DFT results

Task: estimate the DFT-HSE06 result for polar orthorhombic ZrO2 (space group Pca2_1) with 3.12% of the cations replaced by Ba and 6.25% by Nb (stress-free, one quasi-random Zr29Nb2BaO64 cell, single domain, axis 1 the long one and 3 along the polarization as counted from fluorite) (remark: not checked against measurements).
Answer: piezoelectric constant e33 -1.69 C/m², piezoelectric constant e31 -2.85 C/m², piezoelectric constant e32 -2.04 C/m², piezoelectric constant e15 -0.34 C/m² and piezoelectric constant e24 0.78 C/m²

Task: estimate the r2SCAN+rVV10 result for polar orthorhombic (Pca21) Hf0.5Zr0.5O2 with Si on 6.25% of the cation sites ((111) film at -1% biaxial strain, one quasi-random Hf15Zr15Si2O64 cell, single domain, axis 1 the long one and 3 along the polarization as counted from fluorite) (remark: not checked against measurements).
Answer: piezoelectric constant e33 -2.18 C/m², piezoelectric constant e31 -2.24 C/m², piezoelectric constant e32 -1.86 C/m², piezoelectric constant e15 -0.45 C/m² and piezoelectric constant e24 0.84 C/m²